First-principles data

RPBE at r²SCAN's lattice gives N on O's site next to a vacancy of O in α-Al2O3 (R-3c) (charge +1, C1 symmetry, local vibrational mode: the only one) (remark: its lab check passed, but had no case like this) an ω_harm of 930 1/cm.
HSE06 on r²SCAN geometries gives a Zn atom (bonded to 4 O; 2.62 Å from the defect) at an O vacancy holding one H (charge +1; as H on metal; the missing O was bonded to 1 Ga and 3 Zn; nearest metals Zn at 1.8 Å, Zn at 1.9 Å, Zn at 2.6 Å, Ga at 3.0 Å and In at 3.4 Å) in amorphous-phase InGaZnO4 (remark: such values missed their lab check; a learned potential made the glass) a QCC C_Q for Zn-67 of -23.6 MHz.
rev-vdW-DF2 predicts that the elementary step Rh(CH2CHCH2)* + O* → Rh(CH2CHCH)* + OH* on Rh(211) (remark: this method puts whole depositions too far uphill) has an energy change of the surface reaction, each species adsorbed on its own of -0.14 eV.
ωB97X-D3(BJ) gives gaseous W(NtBu)2(NMe2)⁻ (singlet, anion of: bis(tert-butylimido)(dimethylamido)tungsten) a Hirshfeld charge on W of 0.22 e, a Hirshfeld charge on each tert-butylimido ligand of -0.48 e and a q_Hirshfeld(NMe2) of -0.26 e.